Compound & Space group & Functional & Remark & Result \\
\hline
CaAl$_3$Au$_4$ & P4/mmm & PET-MAD-S 1.6 (machine-learned potential) & - & elastic stiffness coefficient c$_{44}$ 14.55 GPa; polycrystalline Poisson's ratio ν (Hill average) 0.402; aggregate compressional wave velocity V$_P$ 3.419 km s⁻¹; polycrystalline transverse sound velocity 1.386 km s⁻¹; Debye temperature derived from elastic moduli 178.8 K \\
Mg6SeTe5 & R3 & MACE-MPA-0+D3(BJ) (machine-learned potential) & - & elastic stiffness coefficient c$_{44}$ 10.60 GPa; polycrystalline Poisson's ratio ν (Hill average) 0.363; aggregate compressional wave velocity V$_P$ 3.933 km s⁻¹; polycrystalline transverse sound velocity 1.822 km s⁻¹; Debye temperature derived from elastic moduli 193.0 K \\
BaIrAsO$_6$ & P312 & LDA & - & elastic stiffness coefficient c$_{44}$ 40.70 GPa; largest single-site spin moment (m$_{max}$) 1.034 μ_B; polycrystalline Poisson's ratio ν (Hill average) 0.332; aggregate compressional wave velocity V$_P$ 5.146 km s⁻¹; polycrystalline transverse sound velocity 2.579 km s⁻¹; Debye temperature derived from elastic moduli 357.0 K \\
LaGa$_2$Ge$_2$ & P-3m1 & MACE-MPA-0 (machine-learned potential) & - & elastic stiffness coefficient c$_{44}$ 23.14 GPa; polycrystalline Poisson's ratio ν (Hill average) 0.324; aggregate compressional wave velocity V$_P$ 3.780 km s⁻¹; polycrystalline transverse sound velocity 1.928 km s⁻¹; Debye temperature derived from elastic moduli 226.2 K \\
ordered Ba$_{0.8}$Sr$_{0.2}$O & I4/m & MACE-MPA-0 (machine-learned potential) & - & elastic stiffness coefficient c$_{44}$ 35.01 GPa; polycrystalline Poisson's ratio ν (Hill average) 0.265; aggregate compressional wave velocity V$_P$ 4.502 km s⁻¹; polycrystalline transverse sound velocity 2.547 km s⁻¹; Debye temperature derived from elastic moduli 305.7 K \\
TiTaCu & P4/nmm & PET-OMat-S (machine-learned potential) & - & elastic stiffness coefficient c$_{44}$ 62.02 GPa; polycrystalline Poisson's ratio ν (Hill average) 0.352; aggregate compressional wave velocity V$_P$ 4.428 km s⁻¹; polycrystalline transverse sound velocity 2.115 km s⁻¹; Debye temperature derived from elastic moduli 282.6 K \\
SrCaSi & F-43m & PBEsol & - & elastic stiffness coefficient c$_{44}$ 15.05 GPa; polycrystalline Poisson's ratio ν (Hill average) 0.256; aggregate compressional wave velocity V$_P$ 4.828 km s⁻¹; polycrystalline transverse sound velocity 2.765 km s⁻¹; Debye temperature derived from elastic moduli 285.9 K \\
Zr$_2$TiZn & P4/mmm & PET-MAD-S 1.6 (machine-learned potential) & doubtful: it relaxed to a cell whose proportions differ from the given one's by over 8% & elastic stiffness coefficient c$_{44}$ 64.86 GPa; polycrystalline Poisson's ratio ν (Hill average) 0.377; aggregate compressional wave velocity V$_P$ 4.487 km s⁻¹; polycrystalline transverse sound velocity 1.993 km s⁻¹; Debye temperature derived from elastic moduli 248.5 K \\